Calculations on cubic LiZrPdAl (#216) with WC yield a mean electron mass of 1.04 electron masses.
With DFT (PBEsol), we obtain for hexagonal KICl₂ (#194) a mean electron mass of 0.85 electron masses.